When PbMnBr2I2 in C2/m, No. 12 is calculated with r2SCAN+D3(BJ), the mean Mn-site bond distance (CN = 6) is 2.853 Å.